CuGaGe2P4 (space group I-42m) was studied in HSE06, where its computed lowest direct bandgap equals 0.94 eV, its density ρ equals 4.29 g/cc and its energy relative to competing phases equals 18 meV per atom.

Within HSE06+D3, alpha-BeCl2 (space group Ibam) is found to have a computed lowest direct bandgap of 8.11 eV, a density ρ of 2.04 g/cc and an energy relative to competing phases of 13 meV per atom. In experiments on BeCl2 (Ibam), the density is 1.89 g/cm³ (α' (metastable, orthorhombic body-centred, SiS2 type), X-ray).

Within r2SCANh, P6 Si3 Te2 Zn5 (space group I-43m, #217) is found to have a computed lowest direct bandgap of 1.65 eV, a computed electronic band gap E_g with SOC included of 1.51 eV, a density ρ of 4.25 g/cc and an energy relative to competing phases of 75 meV per atom.

HgBe3F6 (space group Cm) was studied in r2SCAN+rVV10, where its computed lowest direct bandgap equals 3.20 eV.

Ge1 Mn2 O6 (space group C2/m, #12) was studied in HSE06, where its computed lowest direct bandgap equals 3.80 eV, its density ρ equals 4.88 g/cc and its energy relative to competing phases equals 45 meV per atom.

Within HSE06, BaAlON (space group Pbca) is found to have a computed lowest direct bandgap of 3.69 eV.

Within HSE06, Pb4Sn2Sb2O13 (space group C2221) is found to have a computed lowest direct bandgap of 2.48 eV.

Cl5 Er1 Rb2 (space group Pnma, #62) was studied in HSE06 (remark: 4f levels left out), where its computed lowest direct bandgap equals 6.25 eV.

Lu1 Sc1 Se2 Te2 (space group C2/c, #15) was studied in HSE06, where its computed lowest direct bandgap equals 1.13 eV.

Within HSE06, O3 Ra1 Sn1 (space group Pm-3m, #221) is found to have a computed lowest direct bandgap of 2.34 eV, a computed electronic band gap E_g with SOC included of 2.12 eV, a density ρ of 9.01 g/cc and an energy relative to competing phases of -19 meV per atom.

ZnBeO2 (space group I-42d) was studied in HSE06, where its computed lowest direct bandgap equals 4.60 eV.

Within HSEsol, scheelite-type NaReO4 is found to have a computed lowest direct bandgap of 5.30 eV, a density ρ of 5.53 g/cc and an energy relative to competing phases of -181 meV per atom. Experimentally, NaReO4 (I41/a) has a density of 5.39 g/cm³.

Within r2SCAN+rVV10, Bi2TeS2 (space group R-3m) is found to have a computed lowest direct bandgap of 1.48 eV.

LiVS2 (space group R-3m) was studied in HSE06, where its computed lowest direct bandgap equals 1.60 eV.

Within r2SCAN, Be1 Mg1 O4 Si1 (space group Pnma, #62) (spin-restricted) is found to have a computed lowest direct bandgap of 5.48 eV.

Within r2SCANh, CaGe2O5 (space group Pbam) is found to have a computed lowest direct bandgap of 4.79 eV, a density ρ of 5.12 g/cc and an energy relative to competing phases of -10 meV per atom. As measured, CaGe2O5 (phase not stated) has a density of 4.86 g/cm³.